Within one-shot HSE06 on r2SCAN+rVV10 orbitals and geometries, an unsupported (-111) nanosheet comprising 6 cationic layers of m-Hf<sub>0.5</sub>Zr<sub>0.5</sub>O<sub>2</sub> (P21/c) (Hf and Zr on alternating planes, each surface covered with 2 H<sub>2</sub>O per 44 Å² cell) (remark: the same calculation in r2SCAN+rVV10 missed its lab check) is found to have a surface energy (mean of both faces, relative to the crystal and free H2O at 0 K) of 0.22 J/m2 and an energy change from the bare film (per H2O taken up, negative if favorable) of -1.182 eV.
Within LDA on rescaled PBEsol geometries, the (20-21) face of Co (P6<sub>3</sub>/mmc) (unreconstructed stepped surface, (10-10) terraces with closely spaced top two planes, edge termination second lowest in PBEsol energy, with 6-fold coordinated Co as its least coordinated atom) (remark: not checked against measurements) is found to have a surface energy of 3.45 J/m2. As measured, Co (Fm-3m) has a mean surface energy of 1.95 J/m² (solid-vapour, near melting point).
Within r2SCAN on r2SCAN+rVV10 geometries, an unsupported (110) nanosheet comprising 6 cationic layers of t-ZrO<sub>2</sub> (P42/nmc) (indexed with a = 3.6 Å, b = 3.6 Å, c = 5.2 Å, coverage of 1 HCl per 26 Å² on each surface) (remark: not checked against measurements; it may have no barrier to the lower form; only metastable) is found to have a surface energy (mean of both faces, relative to the crystal and free HCl at 0 K) of 0.86 J/m2 and an energy relative to the bulk monoclinic (P21/c) phase and free HCl at 0 K of 316.4 meV per cation.
a (0001) slab in vacuum with 10 cation layers cleaved from bulk wurtzite ZnO (space group P6_3mc) (2×2 slab, F⁻ on the positive side and H⁺ on the negative side, each at a coverage of 2 per 36 Å²) was studied in r2SCAN+rVV10 (remark: not checked against measurements), where its surface energy (mean of both faces, relative to the crystal and free HF at 0 K) equals 0.46 J/m2, its energy relative to the bulk wurtzite (P63mc) phase and free HF at 0 K equals 51.5 meV per cation and its energy change from the bare film (per pair of charges put on the faces, taking up HF, negative if favorable) equals -3.832 eV.